Computed values

monoclinic GaY₅Se₅ (C2/m); r2SCAN; shear modulus of elasticity 40 GPa; Young's modulus E 98 GPa
orthorhombic ZnSr₂Si₃ (Fmmm); r2SCAN; shear modulus of elasticity 48 GPa; Young's modulus E 115 GPa
low-temperature tetragonal NiLa₂O₄, (111) slab; r2SCAN+U; surface energy per unit area 1.07 J m-2
orthorhombic PdBa₂Ge₃ (Fmmm), (012) slab; r2SCAN; surface energy per unit area 0.65 J m-2
tetragonal Zr₃GeO₈ (I4̄2m); r2SCAN; density ρ 5.96 g/cc; E_compound − E_competing phases 2 meV atom⁻¹; energy of cohesion 6.89 eV atom⁻¹
Be2Ge2As3P (C2); DD-RSH-CAM with spin-orbit coupling; calculated energy band gap 1.24 eV
rhombohedral YB (R3̄m); r2SCAN+rVV10; calculated energy band gap 0.00 eV
Zr5Ge4 (P41212), (100) surface; r2SCAN; electron work function 3.96 eV
monoclinic Cs₂SiB₄O₉ (C2), gap: G0W0; the Bethe-Salpeter equation (on r2SCAN's bands, from G0W0's gap); calculated E_opt (lowest bright exciton, QP gap from G0W0) 7.72 eV
cubic Sn₄Rb₃ (I4̄3m); r2SCAN; magnetic moment per atom 0.14 μ_B/atom
tetragonal Co₂Fe (P4/mmm), (102) slab; r2SCAN; surface energy per unit area 2.72 J m-2
tetragonal V₂SiO₅ (I4₁/amd); HSE06; cell volume per atom 11.2 A^3/atom
La3Ni2Ga3 (C2/m), (001) surface, no spin; r2SCAN; surface energy per unit area 0.93 J m-2
CoPd15Se32 (P-1); r2SCAN; calculated energy band gap 0.09 eV
Sn5Te6 (R-3m); vdW-DF-cx; magnetic moment per atom 0.00 μ_B/atom
Pt2Mo-type Ni₂Mo, (015) slab, spin polarization neglected; r2SCAN; electron work function 4.88 eV
monoclinic Ni₃Gd₄C₅ (C2/m), (111) slab; r2SCAN; electron work function 2.80 eV
Mn11Pb8 (Pnma); r2SCAN; largest local moment 4.20 μ_B; net magnetization 1.26 T; magnitude of the spin polarization at the Fermi level 25 %; energy of the lowest non-ferromagnetic order relative to the ferromagnetic state 20 meV per magnetic atom
trigonal ordered InSe₀.₅S₀.₅ (P3m1); optB86b-vdW; magnetic moment per atom 0.00 μ_B/atom
Ba3ScBi3 (Cmce), Co on Sc's site; the study of a defect (r2SCAN+rVV10, along one configuration coordinate); FWHM of the defect emission band at 300 K 0.25 eV; total Huang-Rhys (HR) factor of the defect centre 19.2
zinc-blende gallium(III) nitride (F4̄3m), Alᵢ; the study of a defect (r2SCAN, against HSE06's band edges); mid-gap defect formation energy in the most favourable chemical-potential limit 4.30 eV; energy to form the interstitial from its elemental reservoir at a mid-gap Fermi level 2.32 eV
triclinic CuGd₃O₆ (P1̄), (11̄0) slab; r2SCAN+U+rVV10; surface energy per unit area 1.10 J m-2
CuGaTe2 (P-4m2); HSE06; E_form -0.42 eV atom⁻¹; vs measured: CuGaTe2 (I-42d): formation enthalpy = -168.2 kJ/mol
rhombohedral Ga₂RhFe₄ (R3̄m), (011̄8) slab; r2SCAN; surface energy per unit area 1.91 J m-2